With harmonic transition-state theory on RPBE//rev-vdW-DF2, we obtain for Mo(NH3)I4(ad) → Mo(NH3)I3(ad) + I(ad) on β-Mo2N(001) (Mo/N-terminated) (remark: close to its periodic image, so may depend on the cell's size; no saddle, as the path falls straight to the products; a reactant or product has no intact minimum; further bonds break past the saddle) a 300 °C reverse rate constant per site at unit coverages, log10(k/s⁻¹) of 13.1.
Calculations on CH3CH2OH* → CH3CHOH* + H* on Cp-precovered Ir(111) (1.9 Cp/nm²) (1.61 nm² cell) with harmonic transition-state theory on RPBE//rev-vdW-DF2 (remark: the layer has a lower arrangement that the search missed) yield a 300 °C reverse rate constant per site at unit coverages, log10(k/s⁻¹) of 8.1.
With harmonic transition-state theory on r2SCAN+rVV10//rev-vdW-DF2, we obtain for the reaction H2* → 2 H* on Al-terminated Al3Ta(110) precovered with 21.5 H per nm² (1.4 nm² cell) (remark: the same calculation in rev-vdW-DF2 missed its lab check on clean surfaces' barriers; the layer rearranges into a higher form than its reference, and a lower one may exist; the barrier may be too high, as the path starts above the reactants' lowest state; the layer is metastable; the products may have a lower form, or attract) a 300 °C reverse rate constant per site at unit coverages, log10(k/s⁻¹) of 7.2.
Calculations on the decomposition of adsorbed Ru(CH3C(CH2)CH3)Cl(CO)3 to adsorbed RuCl(CO)3 and CH3C(CH2)CH3 species on the Al/Ru-terminated (110) surface of RuAl with harmonic transition-state theory on optB88-vdW//rev-vdW-DF2 (remark: the same calculation in rev-vdW-DF2 missed its lab check on barriers; the barrier may be far too high, as the path may not begin at the reactant's lowest pose) yield a 300 °C reverse rate constant per site at unit coverages, log10(k/s⁻¹) of 2.8.
With harmonic transition-state theory on optB88-vdW//rev-vdW-DF2, we obtain for the reaction SiH2Cl2* → SiHCl2* + H* on Si-terminated NiSi2(111) precovered with 15.6 Ni per nm² (1.15 nm² cell) (remark: the same calculation in rev-vdW-DF2 missed its lab check on clean surfaces' barriers) a 300 °C reverse rate constant per site at unit coverages, log10(k/s⁻¹) of 13.1 and a log10 of the fraction of gas-phase collisions with the surface that lead to reaction at 300 °C of 0.0.
With harmonic transition-state theory on r2SCAN+rVV10//rev-vdW-DF2, we obtain for the reaction dmap* → CH3N(CH3)CH2C(CH3)O* + H* on Al/Ni-terminated NiAl(110) precovered with 2.4 dmap per nm² (1.64 nm² cell, dmap: 1-dimethylamino-2-propoxide) (remark: the same calculation in rev-vdW-DF2 missed its lab check on clean surfaces' barriers; the layer rearranges into a lower form than its reference; the layer has a lower arrangement that the search missed; the layer rearranges into a higher form than its reference, and a lower one may exist) a 300 °C reverse rate constant per site at unit coverages, log10(k/s⁻¹) of 3.5.
With harmonic transition-state theory on rev-vdW-DF2, we obtain for the reaction Ta(NH3)Cp(CO)3* → Ta(NH3)Cp(CO)2* + CO* on N-terminated ε-TaN(10-11) (remark: this method missed its lab check on barriers; a bond is so stretched that an adsorbate may be little more than its pieces; a pose with a barely broken bond is lower; the barrier may be too low, as DFT didn't follow the whole path) a 300 °C reverse rate constant per site at unit coverages, log10(k/s⁻¹) of -0.1.
Calculations on the reaction Hf(N(CH3)2)3(Cp)* → Hf(cyclo[CCHCHCHCH])(N(CH3)2)3* + H* on Si-terminated HfSi(210) (axes b < c < a) with harmonic transition-state theory on r2SCAN+rVV10//rev-vdW-DF2 (remark: the same calculation in rev-vdW-DF2 missed its lab check on barriers; an adsorbate's ring lies on the surface, and has nearly left its metal) yield a 300 °C reverse rate constant per site at unit coverages, log10(k/s⁻¹) of -3.3.
Calculations on the dissociation of adsorbed cyclo[CH(SiI3)CHCHCHCH] into adsorbed Cp and SiI3 on the Si-terminated (10-11) surface of hexagonal MoSi2 with harmonic transition-state theory on rev-vdW-DF2 (remark: this method missed its lab check on barriers; the surface itself rearranges; an adsorbate has partly split) yield a 300 °C reverse rate constant per site at unit coverages, log10(k/s⁻¹) of -1.5.
Calculations on the reaction Ni(cyclo[C(CHCH3)CHCHCHCH])(EtCp)* → Ni(EtCp)* + cyclo[C(CHCH3)CHCHCHCH]* on Ni/Si-terminated NiSi(010) (axes b < a < c) with harmonic transition-state theory on r2SCAN+rVV10//rev-vdW-DF2 (remark: the same calculation in rev-vdW-DF2 missed its lab check on barriers; the surface itself rearranges) yield a 300 °C reverse rate constant per site at unit coverages, log10(k/s⁻¹) of -6.1.
With harmonic transition-state theory on rev-vdW-DF2, we obtain for the reaction Rh(EtCp)(cod)* + O* → Rh(cyclo[C(CHCH3)CHCHCHCH])(cod)* + OH* on Rh(100) (cod: 1,5-cyclooctadiene) (remark: this method missed its lab check on barriers; an adsorbate's ring lies on the surface, and has nearly left its metal) a 300 °C reverse rate constant per site at unit coverages, log10(k/s⁻¹) of -11.1.
With harmonic transition-state theory on r2SCAN+rVV10//rev-vdW-DF2, we obtain for the reaction cyclo[CH(SiI3)CHCHCHCH]* → (Cp)* + SiI3* on Si-terminated C49-TiSi2(021) (axes a < c < b) (remark: the same calculation in rev-vdW-DF2 missed its lab check on barriers; the surface itself rearranges; an adsorbate has partly split) a 300 °C reverse rate constant per site at unit coverages, log10(k/s⁻¹) of -2.6.